Ga2S3 [Imm2, orthorhombic] was studied in r2SCAN, where its energy offset between the first and second valence bands equals 1.18 eV.
Within r2SCAN, Pd6SnY2 [P-3m1, trigonal] is found to have an interband imaginary permittivity ε″ at 0.5 eV of 67, an interband imaginary permittivity ε″ at 0.75 eV of 42, an interband imaginary permittivity ε″ at 1 eV of 24, an interband imaginary permittivity ε″ at 1.25 eV of 19, an interband imaginary permittivity ε″ at 1.5 eV of 21 and an interband imaginary permittivity ε″ at 2 eV of 21.
Within r2SCAN, CoInSe3Ta [P2_1/m, monoclinic] is found to have an In NQCC (absolute value) of 75.9 MHz, a highest In NQR frequency of 11.6 MHz, a principal EFG component Vzz at the Ta site of -9.29 ×10²¹ V/m², a quadrupole asymmetry parameter for tantalum of 0.41, a Ta NQCC (absolute value) of 712 MHz and a highest Ta NQR frequency of 150 MHz.
Ge3La3Pt2 [Cmcm, orthorhombic] was studied in r2SCAN, where its ħω_p equals 2.17 eV, its r.m.s. Fermi speed equals 3.97 ×10⁵ m/s, its ρλ equals 43.0 ×10⁻¹⁶ Ω m², its minimum plasma energy ħω_p equals 1.02 eV, its max. plasma freq. equals 2.88 eV and its ρλ product along the best axis equals 26.0 ×10⁻¹⁶ Ω m².
As3GeSc8Se4 [R-3m, rhombohedral] was studied in r2SCAN, where its unscreened Drude ħω_p equals 4.16 eV, its unscreened plasma energy (minimum over polarisation directions) equals 3.95 eV, its ħω of the lowest plasmon equals 17.85 eV, its solar energy absorption of an opaque layer equals 61 %, its luminous transmittance of a 10 nm thick film equals 44 % and its hyperbolic bandwidth equals 0.00 eV.
Within r2SCAN, TaPd [P4/nmm] is found to have an unscreened Drude ħω_p of 4.94 eV, an unscreened plasma energy (minimum over polarisation directions) of 3.73 eV, a ħω of the lowest plasmon of 13.04 eV, a solar energy absorption of an opaque layer of 44 %, a luminous transmittance of a 10 nm thick film of 18 % and a hyperbolic bandwidth of 0.00 eV.
Within r2SCAN+U, Fe2O24P6Ti3W [P1, triclinic] is found to have an atomic volume of 12 Å3/atom.
Co2Sb2Y [I4/mmm, tetragonal] was studied in r2SCAN, where its mean Y Bader volume equals 16.9 Å3, its mean Co Bader volume equals 14.8 Å3 and its mean Sb Bader volume equals 25.0 Å3.